Calculated properties

| Crystal | Case | Functional | Remark | ¹¹⁵In quadrupole coupling C_Q (eQV_zz/h) [MHz] |
|---|---|---|---|---|
| amorphous InGaZnO4 of low density (5.24 g/cm³) | In atom (bonded to 5 O at 2.11 to 2.18 Å), defect-free, quenched sample 8 | r2SCAN with semicore states | such values missed their lab check, which had only other elements; a learned potential made the glass | 282 |